Simulation summary

HfSi2Zr in P2_1/m; BLYP (remark: doubtful: it includes the strain energy of another functional's geometry); heat of formation: -0.61 eV atom⁻¹